DFT results

Within r²SCAN+rVV10, wurtzite ZnO with Co on 33.3% of the cation sites (stress-free, one quasi-random Zn32Co16O48 cell) (remark: not checked against measurements; an electronic state is unsure) is found to have a lattice parameter a of 3.226 angstrom and a c of 5.192 angstrom.
Within PBEsol, Be/Ti co-doped rocksalt GaN with 8.33% Be and 8.33% Ti on the cation sites (zero pressure, one Ga40Be4Ti4N48 SQS) (remark: not checked against measurements) is found to have a lattice parameter a of 4.216 angstrom.